DFT results

crystal, system, method, remark, result
α-cristobalite SiO2(101) with 4.9 single silanols per nm², "C atom (in a molecule with no bond to the surface; bonded to 2 O and C) of intact adsorbed CF3COOH, coverage 0.61 per nm²", HSE06 ΔSCF on r²SCAN+rVV10 geometries, "not checked against measurements; less sure, as electrons probably drifted into a level that the hole pulls down", C 1s XPS chemical shift referenced to the C atom bonded to C and 2 O in the free CF3COOH molecule -0.50 eV
clean Ru(0001), "C atom (in C14H16Ru; bonded to 2 H and 2 C; one of 2 alike) of reacted Ru(EtCp)2 (split into C14H16Ru (on Ru) and 2 × H (on Ru)), coverage = 0.99/nm2", r²SCAN ΔSCF on r²SCAN+rVV10 geometries, "not checked against measurements; other products may be lower; the hole is probably overscreened in this small cell; a charge-transfer final state, so the main line may lie higher", "core-level C 1s binding-energy shift (relative to C bonded to 2 H and 2 C in gaseous Ru(EtCp)2, after adding the adsorbate-free surface's work function) 0.28 eV; final-state (screening) part of the C 1s shift (relative to C bonded to 2 H and 2 C in gaseous Ru(EtCp)2, after adding the adsorbate-free surface's work function) -1.39 eV"
clean Mo(110), "C atom (bonded to 3 H and C) of intact adsorbed EtCOOH, coverage = 0.89/nm2", PBEsol ΔSCF on r²SCAN+rVV10 geometries, not checked against measurements, "shift in carbon 1s binding energy from that of C bonded to 3 H and C in propionic acid vapor, once the pre-adsorption surface work function is added -1.54 eV"